When orthorhombic Ca4F4SeTe in Cmmm is calculated with r²SCAN, the V/N is 18.5 Å^3/atom.